1. Na2SnO6H6 [R-3, rhombohedral], scheme: MBD-FI, parts: layers: HSE06 without dispersion (on r²SCAN+rVV10's structures) exfoliation energy per unit area from dispersion-uncorrected HSE06 9.6 meV/Å^2
2. Ga2Mg2Se3S2 [P-3m1, trigonal], scheme: MBD-FI, parts: layers: HSE06 without dispersion (on r²SCAN+rVV10's structures) exfoliation energy per unit area from dispersion-uncorrected HSE06 -1.6 meV/Å^2
3. beta-FeSe [P4/nmm, tetragonal], scheme: MBD-FI, parts: layers: HSE06 without dispersion (on r²SCAN+rVV10's structures) exfoliation energy per unit area from dispersion-uncorrected HSE06 -4.1 meV/Å^2
4. Mn7As10O18Br8 [P-1, triclinic], scheme: MBD-FI, parts: layers: HSE06 without dispersion (on r²SCAN+U+rVV10's structures) exfoliation energy per unit area from dispersion-uncorrected HSE06 -0.9 meV/Å^2
5. Bi4As2Se3 [P-3m1], scheme: MBD-FI, parts: layers: HSE06 without dispersion (on r²SCAN+D4's structures) exfoliation energy per unit area from dispersion-uncorrected HSE06 -0.7 meV/Å^2
6. Nb3Se2 [I4/mmm, tetragonal], scheme: MBD-FI, parts: layers: HSE06 without dispersion (on r²SCAN+D4's structures) exfoliation energy per unit area from dispersion-uncorrected HSE06 1.6 meV/Å^2
7. NiTa2Se4 [P-3m1, trigonal], scheme: MBD-FI, parts: layers: HSE06 without dispersion (on r²SCAN+rVV10's structures) exfoliation energy per unit area from dispersion-uncorrected HSE06 -1.3 meV/Å^2
8. CaC [C2/m, monoclinic], scheme: MBD-FI, parts: layers: the tool for HSE06 with many-body dispersion exfoliation energy per unit area from dispersion-uncorrected HSE06 64.8 meV/Å^2
9. Sb2TeS5 [Cmcm], scheme: MBD-FI, parts: layers: HSE06 without dispersion (on r²SCAN+rVV10's structures) exfoliation energy per unit area from dispersion-uncorrected HSE06 5.1 meV/Å^2
10. Nb5Se2 [I4/mmm, tetragonal], scheme: MBD-FI, parts: layers: HSE06 without dispersion (on r²SCAN+rVV10's structures) exfoliation energy per unit area from dispersion-uncorrected HSE06 1.3 meV/Å^2
11. Ga2Fe2S5 [P-3m1, trigonal], scheme: MBD-FI, parts: layers: HSE06 without dispersion (on r²SCAN+rVV10's structures) exfoliation energy per unit area from dispersion-uncorrected HSE06 -3.2 meV/Å^2
12. Sn2SrO3 [Pcca, orthorhombic], scheme: MBD-FI, parts: layers: HSE06 without dispersion (on r²SCAN+rVV10's structures) exfoliation energy per unit area from dispersion-uncorrected HSE06 -0.2 meV/Å^2